r2SCAN gives Ag2CuSbSe4 (space group I-42m) a DOS near EF (about ±0.2 eV) of 0.172 states/eV per atom.